Simulation summary

r²SCAN+U run on Cu3Ru4O12 in Im-3 finished: magnetic polarization J = 0.41 T, DOS spin polarization at E_F = -100 %
r2SCAN run on hexagonal Gd2Co2Br in P-6m2 finished: magnetic polarization J = 1.33 T, DOS spin polarization at E_F = 50 %
r²SCAN+rVV10 run on monoclinic Cs3UNp2Se6 in C2/m finished: magnetic polarization J = 0.31 T
r2SCAN run on tetragonal UNiC2 in P4/nmm finished: magnetic polarization J = 0.47 T, DOS spin polarization at E_F = 38 %
r2SCAN run on monoclinic La4PdC in C2/c finished: magnetic polarization J = 0.041 T, DOS spin polarization at E_F = 15 %
r²SCAN+U run on orthorhombic Ni2PtNpO8 in Cmmm finished: magnetic polarization J = 0.43 T, DOS spin polarization at E_F = 100 %
r²SCAN+U run on NaLi2VF6 in R3 finished: magnetic polarization J = 0.21 T
r²SCAN+rVV10 run on triclinic C26H20FeN10O4S2 in P-1 finished: magnetic polarization J = 0.069 T